Simulation summary

Calculations on H/NbN(100) with 5.2 H atoms nm⁻² adsorbed on the originally clean surface (0.78 nm² cell) with r²SCAN+rVV10 (remark: a rebuilt layer, which a real surface needn't reach; from a provisional projection) yield a pre-modification mean ICOHP of the back bonds to N that survive, at surface Nb that becomes bonded to 1 added H of -3.40 eV and a back-bond strength as mean ICOHP after modification, intact Nb–N bonds of surface Nb bonded to 1 added H of -3.46 eV.